Simulation summary

Compound & System & Theory & Remark & U_eff (q = +1) [eV] & U_eff (q = 0) [eV] \\
\hline
C_i near SiO2/4H-SiC on the polar (0001) and (0001̄) faces (model 3) & 4.8 Å into a-SiO2 from interface 1 (Si-face 4H-SiC(0001)/SiO2), coordinated by 1 O and 1 Si in charge state +2, by 1 O and 2 Si in charge state -2 & HISS & one site in one model; includes a wider rearrangement of the stack; the defect moves or rebonds away from this site; its depth differs with its charge; the same calculation in HSE06 missed its lab check & -1.04 & 3.58 \\